Q: What does r2SCAN give for the (001) surface plane of K4Nb3O10 (space group I4/mmm)?
A: The work function Φ is 4.38 eV.

Q: What does r²SCAN+U give for Y4NiMn3O12 (space group P-1)?
A: The site magnetic moment (max.) is 3.34 μ_B, the magnetization is 0.68 T and the energy advantage of parallel spin alignment over the best alternative arrangement is 9 meV per magnetic atom.

Q: What does r2SCAN give for the (110) surface plane of Al2MoO6 (space group P4_2/mnm)?
A: The surface energy γ is 0.80 J/m².

Task: estimate the r²SCAN+rVV10 result for the (021) surface plane of indium sesquitelluride (In2Te3) (space group Cc).
Answer: surface energy γ 0.47 J/m²